DFT results

harmonic transition-state theory on optB88-vdW//rev-vdW-DF2 run on SiSiSi* dissociation to Si2* + Si* at the (321) surface of molybdenum (remark: the same calculation in rev-vdW-DF2 missed its lab check on barriers; an adsorbate's atoms are at most weakly bonded to each other) finished: log10 of the forward rate constant in s⁻¹ at 200 °C = 9.2, log10 of the forward rate constant in s⁻¹ at 300 °C = 9.8, log10 of the forward rate constant in s⁻¹ at 400 °C = 10.2, log10 of the reverse rate constant in s⁻¹ at 300 °C, per site at unit coverages = 8.6
harmonic transition-state theory on r2SCAN+rVV10//rev-vdW-DF2 run on reaction Ru(EtCp)2* + O* → Ru(cyclo[C(CHCH3)CHCHCHCH])(EtCp)* + OH* on Ru(10-11) (remark: the same calculation in rev-vdW-DF2 missed its lab check on barriers; a lower path, on which other bonds change too, may exist; the barrier may be too low, as DFT didn't follow the whole path) finished: log10 of the forward reaction rate per site in s⁻¹ at unit coverages and 200 °C = -2.6, log10 of the forward reaction rate per site in s⁻¹ at unit coverages and 300 °C = 0.2, log10 of the forward reaction rate per site in s⁻¹ at unit coverages and 400 °C = 2.1, log10 of the reverse rate constant in s⁻¹ at 300 °C, per site at unit coverages = -22.4